First-principles data

K₂MnI₃Cl₃ (space group Fmm2, no. 42) by PBEsol (remark: doubtful: the cell and its end members may not have kept one structure) => E_mix (ref. K₂MnCl₆ and K₂MnI₆, both Fm-3m) 15.76 meV atom⁻¹
K₂MnI₅Cl (space group I4mm, no. 107) by PET-OMat-S (machine-learned potential) (remark: doubtful: the cell and its end members may not have kept one structure) => E_mix (ref. K₂MnCl₆ and K₂MnI₆, both Fm-3m) 5.731 meV atom⁻¹
K₂MnI₂Cl₄ (space group I4/mmm, no. 139) by PET-OMat-S (machine-learned potential) (remark: doubtful: the cell and its end members may not have kept one structure) => E_mix (ref. K₂MnCl₆ and K₂MnI₆, both Fm-3m) 10.58 meV atom⁻¹